Simulation summary

Formula  Symmetry  System  Functional  Result
BiAuS2  C2/m  temperature: 300  Boltzmann equation in PET-MAD, on a structure that the potential relaxed and DFT didn't  average κL at 300 K (MLIP, BTE) 0.80 W/mK; κL along the highest-κL direction (BTE, MLIP, 300 K) 1.13 W/mK; lowest directional lattice thermal conductivity at 300 K from the Boltzmann transport equation with a machine-learning interatomic potential 0.29 W/mK; κL anisotropy (max/min) at 300 K from the phonon BTE with an ML potential 3.91; mean phonon thermal conductivity κph at 300 K for isotopically pure material (Boltzmann transport, machine-learned force field) 0.80 W/mK; average phonon linewidth as a percentage of frequency at 300 K from a BTE calculation with a machine learning potential (MLP) 4.97 %
B9 Os1 Re3 Ru2  P3m1  -  r²SCAN  magnetic moment 0.00 μB per atom
Ba2 Bi1 Te1  C2/m  -  r2SCAN+rVV10  magnetic moment 0.00 μB per atom
Ba3 Co2 Hg1 O6  C2  -  r2SCAN+U  mass density 6.47 g/cm³
PdPt2S3  Pmmm  temperature: 300  r²SCAN  lattice thermal conductivity along the most conductive direction at 300 K (BTE, r2SCAN) 59.81 W/mK; κL (avg., isotopically pure, 300 K, r2SCAN-BTE) 47.79 W/mK; four-phonon contribution to the total scattering rate of heat-carrying phonons at 300 K (BTE, r2SCAN) 8.0 %; Λ50 at 300 K (phonon BTE, r2SCAN) 150.4 nm; lattice thermal conductivity along the a axis at 300 K from the Boltzmann transport equation with r2SCAN 59.81 W/mK; phonon thermal conductivity along b at 300 K from r²SCAN Boltzmann transport calculations 45.06 W/mK
K4GeTe4  P-43n  -  r2SCAN+rVV10  shear modulus μ 8 GPa; E-modulus 20 GPa
N8 Sc3 Zr5  R-3m  -  LDA  shear modulus μ 172 GPa; E-modulus 424 GPa
Tb7P2S6  Fm-3m  -  r²SCAN  average volume per atom 23.2 A^3/atom